crystal, system, functional, remark, pKa (25 °C)
the aqueous equilibrium [Cu(C2H3O2)(H2O)] ⇌ [Cu(C2H3O2)(OH)]⁻ + H⁺, "ligand, in any protonation state: acetate", ωB97M-V/C-PCM//B3LYP-D4 with no outer waters and a literature proton hydration energy, the same calculation in ωB97M-V/SMD missed its lab check, 8.4
the aqueous equilibrium [Ti(OH)4(H2O)2] ⇌ [TiO(OH)3]⁻ + 2 H2O + H⁺, -, LC-ωPBE-D3(BJ)/SMD//B3LYP-D4 with no outer waters and a literature proton hydration energy, the same calculation in ωB97M-V/SMD missed its lab check; the method's mean absolute error on like measurements is 4.1 log units, 2.2
acid dissociation [ZrF(OH)(H2O)6]²⁺ ⇌ [ZrF(OH)2(H2O)4]⁺ + H2O + H⁺ in water, -, PBE0-D3(BJ)/SMD//B3LYP-D4 with no outer waters and a literature proton hydration energy, the same calculation in ωB97M-V/SMD missed its lab check; the method's mean absolute error on like measurements is 4.1 log units, -1.8
the aqueous equilibrium [Ga(C6H5O7)(H2O)3] ⇌ [Ga(C6H5O7)(OH)(H2O)2]⁻ + H⁺, "ligand, in any protonation state: citrate", r²SCAN-D4/SMD//B3LYP-D4 with no outer waters and a literature proton hydration energy, the same calculation in ωB97M-V/SMD missed its lab check; the method's mean absolute error on like measurements is 4.0 log units, 3.1